Calculated properties

When the 12 O atoms (those within 4 Å of the defect) at an O vacancy holding one H (charge +1; as H on metal; the missing O was bonded to 4 Zn; nearest metals Zn at 1.8 Å, Zn at 1.9 Å, Zn at 1.9 Å, Zn at 2.7 Å and Ga at 3.8 Å) in amorphous gallium zinc oxide with an atomic Ga:Zn ratio of 1:5 is calculated with r²SCAN (remark: not checked against measurements; a learned potential made the glass; without the cell's charged background, about 0.2 eV higher per unit of positive charge), the mean O 1s ΔBE (initial state, same atoms, defective minus defect-free) is 0.17 eV.
When dicarbonyl(cyclopentadienyl)(ethyl)ruthenium adsorbed on a full inhibitor layer of (dimethylamino)trimethylsilane (bound by SiMe3(NMe2) + H* → SiC3H9* + C2H7N; 2.8 per nm²) on amorphous SiO2 with 4.1 OH/nm² (1.45 nm² surface unit cell) is calculated with r2SCAN+rVV10 (remark: one patch of a glass that a learned potential made; the slab has a lower form), the shortest H(molecule)–H(inhibitor) distance is 2.24 Å, the z(Ru, precursor) − z(top heavy atom, undisturbed layer) is 1.0 Å and the total Bader charge of the adsorbed molecule is -0.01 e.
We ran RPBE + transition-state theory with a kT/h prefactor on a carbon dangling bond back-bonded to three silicon atoms near the interface of SiO2 on the polar basal faces of 4H-SiC (model #3) (0.7 Å into the 4H-SiC from interface 2, the C face, (000-1), of 4H-SiC against SiO2, total charge 0, reaction: C• + H2 → C-H + H) (remark: one path at one site in one model; the same calculation in HSE06 missed its lab check) and found that its log₁₀ of the forward reaction rate (s⁻¹) including zero-point energy at 125 °C is 10.6 and its log₁₀ of the forward reaction rate (s⁻¹) including zero-point energy at 400 °C is 11.8.
We ran GGA-PBEsol on cubic Li2AuGe (space group F-43m) (r2SCAN-relaxed structure) and found that its ballistic conductance per unit area across the (001) plane is 0.683 ×10¹⁵ S/m², its ballistic conductance per unit area across the (110) plane is 0.677 ×10¹⁵ S/m² and its ballistic conductance per unit area across the (111) plane is 0.688 ×10¹⁵ S/m².
When decomposition of adsorbed CHCC to adsorbed CH and adsorbed C2 on the Co(0001) surface is calculated with rev-vdW-DF2 (remark: not checked against measurements), the energy of reaction with all species adsorbed separately is 0.15 eV.
When the Os_i defect in cubic OsAl (space group Pm-3m) (most favourable hollow-site position identified, excluding dumbbell configurations) is calculated with r²SCAN, the relaxation volume in a 108-site supercell is 28.5 Å3 and the Q_Bader(Os_i) is -1.50 e.
We ran GGA-PBEsol on monoclinic P21/c Hf0.5Zr0.5O2 with 6.25% cation-site Al doping and 1.56% of O sites vacant for charge compensation (coherent with the (001) plane of the polar phase at -3% biaxial strain, in its own most stable orientation, one SQS supercell (Hf15Zr15Al2O63)) (remark: not checked against measurements) and found that its average low-frequency dielectric constant at constant strain is 18.4, its static relative permittivity perpendicular to the film plane, strain held fixed, long axis along the normal and twofold axis lying in the plane is 15.8, its ε_∞ (mean) is 5.07, its lowest principal static dielectric constant at constant strain is 15.3, its middle eigenvalue of the static dielectric tensor at fixed strain is 19.1 and its highest principal static relative permittivity at constant strain is 20.8.
When the gas-phase ion-pair formation e⁻ + BHMeCl → BHCl⁺ + CH3⁻ + e⁻ is calculated with CCSD(T)//ωB97X-D3(BJ) (remark: not checked against measurements), the thermodynamic threshold energy at 0 K is 11.95 eV.
We ran r2SCAN on r2SCAN+rVV10 geometries on a surface O atom (bonded to 2 Hf, and to Hf of the adsorbate; level with the adsorbate-free surface's top heavy atom) beside the adsorbed product of the step Hf(NMe2)4 → Hf(NMe2)3* + NMe2* on bare monoclinic HfO2(-111) (coverage 0.76 per nm²) (remark: the product may have lower forms) and found that its ground-state Bader charge of O is -1.26 e and its final-state partial charge on O from Bader analysis, including the charge of the core hole is -0.77 e.
We ran rev-vdW-DF2 on C2H6* → C2H5* + H* on Co/Si-terminated CoSi2(110) (remark: not checked against measurements) and found that its energy of reaction with all species adsorbed separately is 0.07 eV.
We ran r2SCAN+rVV10 on wurtzite ZnO with Ca on 8.33% of the cation sites ((0001) film at +3% biaxial strain, one quasi-random Zn44Ca4O48 cell) and found that its volumetric mass density is 5.351 g/cm3, its effective polar phonon frequency perpendicular to the c axis is 380 cm⁻¹ and its effective frequency of polar phonons polarized along c is 330 cm⁻¹.
We ran transition-state theory on r2SCAN+rVV10 on the reaction MoO2(acac)2 → C10H13MoO6* + H* (by C-H scission; MoO2(acac)2 = bis(acetylacetonato)dioxomolybdenum) on bare Mo(110) surface (1.54 nm² supercell, gas pressure 10 Pa) (remark: this method missed its lab check on sticking probabilities; other bonds change too; the adsorbed molecule has a nearly broken bond) and found that its log10 of the net rate per site in s⁻¹ at 150 °C, for this reaction in the absence of competing ones is 4.2, its log10 of the net rate per site in s⁻¹ at 250 °C, for this reaction in the absence of competing ones is 4.1, its log10 of the net rate per site in s⁻¹ at 350 °C, for this reaction in the absence of competing ones is 4.1 and its log10 of the net rate per site in s⁻¹ at 450 °C, for this reaction in the absence of competing ones is 4.0.
We ran LAK + defect scattering theory on the Ti_W defect in cubic W (space group Im-3m) (remark: spin-orbit coupling would change it) and found that its residual resistivity per atomic percent in the dilute limit is 2.04 μΩ cm per at.%.
When V_O–Sn_Ga in monoclinic InGaZnO4 (space group P2/m) (ordered-cation model, O site with local environment Ga×2, Zn×2, mean 1.99 Å, N↑ − N↓ equivalent to 1 μB at q = +2 and 0 μB at q = +1) is calculated with HSE (remark: one charge is never the lowest (negative U); the pair isn't bound at some charges; such energies were too low in their lab check), the vertical transition energy for radiative electron capture, initial charge state +2 is 0.96 eV, the E_abs for electron photoemission to the conduction band from q = +1 (vertical) is 3.00 eV and the E_opt (vertical), hole photoionization to the valence band from charge +2 is 2.06 eV.
When an In atom (bonded to 5 O at 2.03 to 2.19 Å) in amorphous indium gallium oxide with an atomic In:Ga ratio of 2:1 (defect-free, melt-quenched sample 2) is calculated with r2SCAN with semicore states (remark: such values missed their lab check, which had only other elements; a learned potential made the glass), the ¹¹⁵In NMR quadrupolar coupling parameter C_Q is 173 MHz.
We ran PBE0-D3(BJ)//ωB97X-D3(BJ) on the gas-phase dissociative ionization e⁻ + Mo(cod)(CO)4 → Mo(cod)(CO)3⁺ + CO + 2 e⁻ (cod: 1,5-cyclooctadiene) (remark: not checked against measurements) and found that its thermodynamic threshold energy at 0 K is 8.55 eV.